{"formula": "B2 TlCl(110) covered by α-Al(110)", "xc": "r2SCAN+rVV10", "remark": "this method failed a lab check: work of separation", "work of separation [J/m²]": 0.525}
{"formula": "I41/amd LuPO4(100) on P63/mmc WSe2(0001)", "xc": "r2SCAN+rVV10", "work of separation [J/m²]": 0.362, "shortest distance across [Å]": 3.06, "interface dipole [eV]": 0.192}
{"formula": "tetragonal CuAlS2(101) covered by orthorhombic AgCu2PS4(010)", "xc": "r2SCAN+rVV10", "work of separation [J/m²]": 0.507, "shortest distance across [Å]": 2.23, "interface dipole [eV]": -0.232}
{"formula": "I-42d AgAlS2(110) on Fm-3m SrS(100)", "xc": "r2SCAN+rVV10", "work of separation [J/m²]": 0.467, "shortest distance across [Å]": 2.32, "interface dipole [eV]": 1.49}